Simulation summary

1. CaF2-type NiSi2 (111) surface, 6.2 Å film: DFT (PBE) density of states within about 0.2 eV of the Fermi level 0.428 states/eV per atom
2. W4As3Te2I3 (Pm): PBE+D3(BJ) density of states within about 0.4 eV of the Fermi level 0.484 states/eV per atom
3. ordered ZnS0.6Se0.4 (Cm), zinc-site gallium (Ga_Zn) (site 3 of 5), 20% Ga: DFT (r2SCAN) computed widest gap near the Fermi level 1.333 eV, computed gap between filled and empty levels 0.000 eV
4. Al3InGa4As8 (P3m1): GFN1-xTB (tight binding) volume 23.2 Å³/atom
5. Al4Zr2C5 (R-3m), neutral carbon vacancy (V_C) (next to 5 Al), 33-atom cell, from the pure elements: BLYP (remark: doubtful: it includes the strain energy of another functional's geometry) defect formation energy 0.81 eV
6. TiGeO4 (010) surface (Cmmm), 12.9 Å film: RPBE computed smallest direct gap 1.446 eV
7. ordered Zr0.8Ti0.2C (100) surface (C2/m), 14.2 Å film: DFT (PBE) surface energy 3.55 J/m2
8. MoO2Cl2 (Pmc21): HSE06@PBE computed band gap 3.43 eV
9. Sn4TeS3Se4 (P3m1), free-standing 2D crystal, 1 layer: r2SCAN+D3(BJ) cleavage energy 0.28 J/m2
10. α-HAlO2 (010) surface, 5.7 Å film: DFT (r2SCAN) electron affinity 2.38 eV
11. SrMgF4 (010) surface (Cmc2_1), 14.7 Å film: PBE0@PBE electron affinity 0.96 eV
12. CrPtSe4 (P-3m1): LAK density of states within about 0.4 eV of the Fermi level 0.303 states/eV per atom, spin polarisation near the Fermi level 36.97 %, largest spin moment on one atom 3.063 μB
13. 2H-ZnSe (10-10) surface, 3.5 Å film: DFT (r2SCAN) electron affinity 3.17 eV; vs observed: ZnSe (cubic, F-43m): electron affinity = 4.09 eV
14. ScNbInC (P6_3mc), neutral niobium on the indium site (Nb_In), 32-atom cell, from the pure elements: DFT (PBE) defect formation energy 1.88 eV
15. Tl2O3 (R-3c), neutral thallium vacancy (V_Tl), 30-atom cell: revPBE (remark: doubtful: the moment doesn't fit the electron count, so bands are partly filled on this k-mesh) net spin moment of the cell 3.125 μB, largest spin moment on one atom 0.582 μB
16. Hf3ZrSSe7 (Cm), free-standing 2D crystal, 2 layers: PBE+D3(BJ) computed band gap 0.40 eV
17. Ni3Fe (100) surface (I4/mmm), 3.5 Å film: DFT (PBE) net moment 1.28 μB/atom
18. wurtzite AlN (10-10) surface, 16.2 Å film: DFT (PBE) (remark: doubtful: it includes the strain energy of another functional's geometry) surface energy 2.21 J/m2
19. Heusler Co2MnGa (Fm-3m), (110) surface, 4.0 Å film: DFT (PBE) mean distance to the nearest neighbour 2.470 Å, distance between the film's outermost nuclei 2.664 Å, shortest distance between two atoms 2.464 Å
20. ordered W0.4Mo0.6 (100) surface (C2/m), 6.4 Å film: DFT (PBE) work function 4.19 eV
21. rutile WO2 (P42/mnm), (100) surface, 12.5 Å film: DFT (PBE) surface energy 1.49 J/m2
22. BiSbS2I2 (Pmc21): PET-MAD-S 1.6+D3(BJ) (machine-learned potential) (remark: without LO-TO splitting) top optical phonon 311 cm-1
23. CoPd2Ni (Pmmm): DFT-LDA volume 12.2 Å³/atom
24. ordered CoAs0.5Sb0.5 (Cm): SevenNet-0 (machine-learned potential) lowest optical phonon at the zone centre (negative if imaginary) 35.54 cm⁻¹
25. TiNbO4 (100) surface (Cmmm), 6.6 Å film: DFT (PBEsol) work function 4.69 eV
26. FeB4 (Pnnm), (010) surface, 10.5 Å film: PET-OMat-S (machine-learned potential) surface energy 3.78 J/m2
27. TaMoS4 (C2/m), free-standing 2D crystal, 1 layer: PBE+D3(BJ) density of states within about 0.2 eV of the Fermi level 0.448 states/eV per atom
28. L12 Fe3Ga (Pm-3m): PET-OMat-S (machine-learned potential) energy of formation -0.12 eV/atom
29. KTlCl2 (10-10) surface (P-3m1), 15.0 Å film: SCAN computed smallest direct gap 4.130 eV
30. RuPdGe2 (010) surface (Pmn2_1), 5.8 Å film: DFT (PBE) surface energy 1.81 J/m2
31. ordered Sn0.5Si0.5O2 (C2): DFT (r2SCAN) density 3.305 g/cm³, mean distance to the nearest neighbour 1.751 Å, lattice constant a 9.024 Å, lattice constant b 5.188 Å, lattice constant c 9.570 Å, β of the conventional cell 109.0 °
32. α-Si3N4, nitrogen-site carbon (C_N) (site 2 of 4), 1 in 16: MACE-MPA-0 (machine-learned potential) substitution energy 2.81 eV